Calculations on RbVBr₃ (space group No. 185) with r2SCAN+U+rVV10 yield an average on-site force constant of Rb of 15 N/m, an average on-site force constant of V of 134 N/m and an average on-site force constant of Br of 65 N/m.
Calculations on AgGaSiS₄ (space group No. 82) with r2SCAN yield an average on-site force constant of Ag of 49 N/m, an average on-site force constant of Ga of 179 N/m, an average on-site force constant of Si of 299 N/m and an average on-site force constant of S of 164 N/m.
Calculations on Cs₂RbMn₂F₇ (space group No. 139) with r2SCAN+U yield an average on-site force constant of Cs of 45 N/m, an average on-site force constant of Rb of 41 N/m, an average on-site force constant of Mn of 157 N/m and an average on-site force constant of F of 65 N/m.
Calculations on SrTa₄O₁₁ (space group No. 182) with r2SCAN yield an average on-site force constant of Sr of 133 N/m, an average on-site force constant of Ta of 486 N/m and an average on-site force constant of O of 241 N/m.
With r2SCAN+U, we obtain for SrCrAsO₆ (space group No. 149) an average on-site force constant of Sr of 90 N/m, an average on-site force constant of Cr of 491 N/m, an average on-site force constant of As of 516 N/m and an average on-site force constant of O of 242 N/m.
Calculations on NbMnP (space group No. 62) with r2SCAN yield an average on-site force constant of Nb of 187 N/m, an average on-site force constant of Mn of 191 N/m and an average on-site force constant of P of 222 N/m.
With r2SCAN+rVV10, we obtain for KHg(CN)2I (space group Cmcm) an average on-site force constant of K of 24 N/m, an average on-site force constant of Hg of 175 N/m, an average on-site force constant of C of 731 N/m, an average on-site force constant of N of 634 N/m and an average on-site force constant of I of 34 N/m.
With r2SCAN, we obtain for Ba₂TiOF₆ (space group No. 9) an average on-site force constant of Ba of 100 N/m, an average on-site force constant of Ti of 468 N/m, an average on-site force constant of O of 242 N/m and an average on-site force constant of F of 92 N/m.
With r2SCAN, we obtain for inverse Heusler Fe₂NiSi an average on-site force constant of Fe of 200 N/m, an average on-site force constant of Ni of 149 N/m and an average on-site force constant of Si of 149 N/m.
With r2SCAN, we obtain for KGdP₂O₇·2H₂O (space group No. 14) an average on-site force constant of K of 35 N/m, an average on-site force constant of Gd of 243 N/m, an average on-site force constant of H of 272 N/m, an average on-site force constant of P of 1027 N/m and an average on-site force constant of O of 399 N/m.
With r2SCAN, we obtain for CuMg3Sn2S8 (space group Imm2) an average on-site force constant of Cu of 61 N/m, an average on-site force constant of Mg of 94 N/m, an average on-site force constant of Sn of 154 N/m and an average on-site force constant of S of 117 N/m.
With r2SCAN, we obtain for MoN₂ (space group No. 187) an average on-site force constant of Mo of 623 N/m and an average on-site force constant of N of 391 N/m.
With r2SCAN+U, we obtain for Mg₄MnO₅ (space group No. 12) an average on-site force constant of Mg of 179 N/m, an average on-site force constant of Mn of 167 N/m and an average on-site force constant of O of 182 N/m.
Calculations on Ca₂MgTeO₆ (space group No. 14) with r2SCAN yield an average on-site force constant of Ca of 128 N/m, an average on-site force constant of Mg of 159 N/m, an average on-site force constant of Te of 797 N/m and an average on-site force constant of O of 218 N/m.
With r2SCAN+rVV10, we obtain for K₃OCl (space group No. 62) an average on-site force constant of K of 39 N/m, an average on-site force constant of O of 71 N/m and an average on-site force constant of Cl of 26 N/m.
Calculations on Sn3WO6 (space group C2/c) with r2SCAN+rVV10 yield an average on-site force constant of Sn of 148 N/m, an average on-site force constant of W of 733 N/m and an average on-site force constant of O of 208 N/m.
With r2SCAN, we obtain for tetragonal perovskite TiSnO₃ an average on-site force constant of Ti of 419 N/m, an average on-site force constant of Sn of 109 N/m and an average on-site force constant of O of 178 N/m.
With r2SCAN+U, we obtain for LaCrO₄ (space group No. 141) an average on-site force constant of La of 189 N/m, an average on-site force constant of Cr of 726 N/m and an average on-site force constant of O of 217 N/m.
With r2SCAN+U, we obtain for NiSO4 (space group Cmcm) an average on-site force constant of Ni of 183 N/m, an average on-site force constant of S of 1234 N/m and an average on-site force constant of O of 379 N/m.
With r2SCAN, we obtain for double perovskite Sr₂GdRuO₆ an average on-site force constant of Sr of 97 N/m, an average on-site force constant of Gd of 247 N/m, an average on-site force constant of Ru of 548 N/m and an average on-site force constant of O of 167 N/m.
With r2SCAN+rVV10, we obtain for BaAgBiS3 (space group P21/m) an average on-site force constant of Ag of 54 N/m, an average on-site force constant of Ba of 65 N/m, an average on-site force constant of Bi of 89 N/m and an average on-site force constant of S of 77 N/m.
Calculations on C8H4O4Sn (space group C2) with r2SCAN+rVV10 yield an average on-site force constant of Sn of 136 N/m, an average on-site force constant of H of 229 N/m, an average on-site force constant of C of 798 N/m and an average on-site force constant of O of 401 N/m.
With r2SCAN, we obtain for HoTiSi (space group No. 129) an average on-site force constant of Ho of 111 N/m, an average on-site force constant of Ti of 136 N/m and an average on-site force constant of Si of 124 N/m.
Calculations on La₄CuO₇ (space group No. 12) with r2SCAN yield an average on-site force constant of La of 197 N/m, an average on-site force constant of Cu of 220 N/m and an average on-site force constant of O of 127 N/m.
With r2SCAN, we obtain for GaAlP₂ (space group No. 115) an average on-site force constant of Ga of 166 N/m, an average on-site force constant of Al of 185 N/m and an average on-site force constant of P of 202 N/m.
With r2SCAN+rVV10, we obtain for MnSn2Te4 (space group C2/m) an average on-site force constant of Mn of 67 N/m, an average on-site force constant of Sn of 67 N/m and an average on-site force constant of Te of 67 N/m.
With r2SCAN, we obtain for La₂Sn₂O₇ (space group No. 227) an average on-site force constant of La of 201 N/m, an average on-site force constant of Sn of 393 N/m and an average on-site force constant of O of 180 N/m.
Calculations on Mn₃SiS₂F₆ (space group No. 5) with r2SCAN+U yield an average on-site force constant of Mn of 101 N/m, an average on-site force constant of Si of 594 N/m, an average on-site force constant of S of 137 N/m and an average on-site force constant of F of 174 N/m.
Calculations on RbGa₃(SeO₃)₂F₆ (space group No. 186) with r2SCAN yield an average on-site force constant of Rb of 13 N/m, an average on-site force constant of Ga of 328 N/m, an average on-site force constant of Se of 581 N/m, an average on-site force constant of O of 262 N/m and an average on-site force constant of F of 130 N/m.
Calculations on L21 Co₂MnSi with r2SCAN yield an average on-site force constant of Co of 207 N/m, an average on-site force constant of Mn of 235 N/m and an average on-site force constant of Si of 168 N/m.
With r2SCAN, we obtain for Pt₅AgSi (space group No. 123) an average on-site force constant of Pt of 151 N/m, an average on-site force constant of Ag of 145 N/m and an average on-site force constant of Si of 181 N/m.
Calculations on Ba₃SrCa₂W₂O₁₂ (space group No. 1) with r2SCAN yield an average on-site force constant of Ba of 96 N/m, an average on-site force constant of Sr of 74 N/m, an average on-site force constant of Ca of 176 N/m, an average on-site force constant of W of 590 N/m and an average on-site force constant of O of 185 N/m.